First-principles data

- alpha-WB (I41/amd): r²SCAN+SOC electronic density of states near the Fermi level (within about 0.2 eV) 0.284 states/eV per atom
- AlGa2Ru3(0 1 0) (Cmmm), t_film = 19.0 Å: DFT-PBEsol electronic density of states near the Fermi level (within about 0.2 eV) 0.956 states/eV per atom
- CuTi4Si4 (C2/m): DFT (LDA) electronic density of states near the Fermi level (within about 0.2 eV) 0.511 states/eV per atom
- Ti2HfSb (Cmcm): r²SCAN+SOC electronic density of states near the Fermi level (within about 0.2 eV) 0.729 states/eV per atom
- Mn3Ga, (10-10) film, about 9 Å thick: DFT (r2SCAN) (remark: not the ground state) electronic density of states near the Fermi level (within about 0.2 eV) 0.787 states/eV per atom, spin polarisation of the electronic states near the Fermi level -32.94 %, largest local magnetic moment (spin contribution) 3.433 μB
- CuNi3Ca2Si2(11-20) (P3m1), t_film = 7.9 Å: DFT-PBEsol (remark: doubtful) electronic density of states near the Fermi level (within about 0.2 eV) 0.692 states/eV per atom
- Au2Pd (R-3m): SG4 electronic density of states near the Fermi level (within about 0.2 eV) 0.452 states/eV per atom
- Bi2ZnSc6(10-10) (P-62m), t_film = 20.2 Å: hybrid DFT (HSE06) electronic density of states near the Fermi level (within about 0.2 eV) 0.871 states/eV per atom
- NiRuHfSi2(1 0 0) (I-4m2), t_film = 7.6 Å: DFT-PBEsol electronic density of states near the Fermi level (within about 0.2 eV) 0.699 states/eV per atom
- Y2ZrAs3 (I4/mmm): HISS electronic density of states near the Fermi level (within about 0.2 eV) 0.229 states/eV per atom
- InAg2MgBa(1 0 0) (I-4m2), t_film = 4.5 Å: GAM (remark: doubtful) electronic density of states near the Fermi level (within about 0.2 eV) 0.451 states/eV per atom
- Zn3Ti(0001) (P6_3/mmc), t_film = 8.5 Å: MS0 electronic density of states near the Fermi level (within about 0.2 eV) 0.681 states/eV per atom
- Ir2MoTi3 (Cmmm): DFT (r2SCAN) electronic density of states near the Fermi level (within about 0.2 eV) 0.376 states/eV per atom
- Al2Au2Dy (P4/nmm): DFT (r2SCAN) electronic density of states near the Fermi level (within about 0.2 eV) 1.346 states/eV per atom, spin polarisation of the electronic states near the Fermi level -71.38 %, largest local magnetic moment (spin contribution) 4.511 μB
- FeHf4Si(1 0 1) (P4/mcc), t_film = 6.1 Å: DFT (LDA) electronic density of states near the Fermi level (within about 0.2 eV) 1.195 states/eV per atom
- CaY2Ru, (110) film, about 10 Å thick (on the ordered crystal's own axes), with Mg for the outermost Ca: vdW-DF3-opt1 electronic density of states near the Fermi level (within about 0.2 eV) 0.902 states/eV per atom
- AgIrZrSc(1 1 0) (F-43m), t_film = 9.3 Å: vdW-DF-cx electronic density of states near the Fermi level (within about 0.2 eV) 0.842 states/eV per atom
- TiSc4Sb5, (001) film, parent-cubic {100} orientation, thickness of about 14 Å, with replacement of the outermost scandium by zirconium: WC electronic density of states near the Fermi level (within about 0.2 eV) 0.705 states/eV per atom
- Sc6SiS5(0 1 0) (C2/m), t_film = 5.5 Å: DFT (r2SCAN) electronic density of states near the Fermi level (within about 0.2 eV) 0.370 states/eV per atom
- Fe3Ga2 (R-3m): OFR2 electronic density of states near the Fermi level (within about 0.2 eV) 0.604 states/eV per atom, spin polarisation of the electronic states near the Fermi level -34.26 %, largest local magnetic moment (spin contribution) 2.334 μB
- WTiP2 (P-3m1): DFT (r2SCAN) electronic density of states near the Fermi level (within about 0.2 eV) 0.416 states/eV per atom, average band velocity magnitude at E_F 3.363 10⁵ m/s
- CuPd2Pt(0 1 0) (Cmcm), t_film = 7.7 Å: HSE12s (remark: doubtful) electronic density of states near the Fermi level (within about 0.2 eV) 0.835 states/eV per atom
- LiPdH (P4/mmm), (110) surface, 15.6 Å film: hybrid DFT (HSE06) electronic density of states near the Fermi level (within about 0.2 eV) 0.113 states/eV per atom
- InPd2Mg3(1 1 0) (P4/mmm), t_film = 4.4 Å: HISS electronic density of states near the Fermi level (within about 0.2 eV) 0.526 states/eV per atom
- YRhAl4Ge2 (R-3m), (11-20) surface, 4.1 Å film: hybrid DFT (HSE06) electronic density of states near the Fermi level (within about 0.2 eV) 0.189 states/eV per atom
- VPd3Cu2 (P4/mmm), (101) surface, 13.2 Å film: DFT (LDA) electronic density of states near the Fermi level (within about 0.2 eV) 0.735 states/eV per atom
- SnPd3(1 0 0) (I4/mmm), t_film = 4.1 Å: r²SCAN+SOC electronic density of states near the Fermi level (within about 0.2 eV) 0.525 states/eV per atom
- PtSbTe (P213), (001) surface, 9.8 Å film: hybrid DFT (HSE06) electronic density of states near the Fermi level (within about 0.2 eV) 0.308 states/eV per atom
- Ni5As2(0 1 0) (Ibam), t_film = 11.2 Å: DFT (LDA) electronic density of states near the Fermi level (within about 0.2 eV) 0.688 states/eV per atom
- Sn2GaMgBa(1 0 0) (I-4m2), t_film = 7.0 Å: DFT-PBEsol electronic density of states near the Fermi level (within about 0.2 eV) 0.494 states/eV per atom
- In5Y4Sr(1 1 0) (P4/mmm), t_film = 8.0 Å: hybrid DFT (HSE06) electronic density of states near the Fermi level (within about 0.2 eV) 0.665 states/eV per atom
- NbW, (010) film, about 11 Å thick ({100} on the underlying cubic axes), with Re for the outermost W: hybrid DFT (HSE06) electronic density of states near the Fermi level (within about 0.2 eV) 0.683 states/eV per atom